formula, space group, method, remark, result
Zn₃Mg₃Se₅Te, #156, r2SCAN+SOC, -, calculated minimum direct energy gap 0.870 eV
Hf2MoPd, Fm-3m, PET-OMAD-S (machine-learned potential), -, polycrystalline longitudinal sound velocity 4.301 km s⁻¹; S-wave velocity of the polycrystalline material 2.197 km s⁻¹; Debye temperature from elastic constants 282.3 K
hexagonal iron germanide, #191, PBEsol+DMFT, -, maximum long-time d-shell magnetic moment in the paramagnetic phase 1.208 μB; maximum instantaneous local moment of a d shell 2.022 μB; quasiparticle mass enhancement 2.946
lutetium scandium tin oxide (Lu₂ScSn₃O₆), #12, MS-PBEl, doubtful: it includes the strain energy of another functional's geometry, E_f -2.4 eV per atom
Hf₂N₂AtBr, #15, rVV10, -, orientationally averaged effective hole mass (harmonic average) 0.426 m₀; isotropic shear modulus μ (Hill approximation) 24.07 GPa; Hill Young's modulus E_H 60.53 GPa; highest zone-center phonon frequency of the computed cell 754.3 cm⁻¹; mixing enthalpy with respect to Pmmn HfNAt and Pmmn HfNBr -3.187 meV per atom; VRH Poisson's ratio 0.257
tantalum niobium tungsten oxide (TaNb₂WO₆), #146, HSE12, -, calculated band gap 0.0 eV
InGaPBi, #156, WC, -, C44 18.62 GPa; VRH Poisson's ratio 0.301; polycrystalline longitudinal sound velocity 3.680 km s⁻¹; S-wave velocity of the polycrystalline material 1.963 km s⁻¹; Debye temperature from elastic constants 213.1 K
Ca2AgCd, P4/mmm, optB88-vdW, doubtful, mean magnitude of the group velocity on the Fermi surface 4.958 10⁵ m/s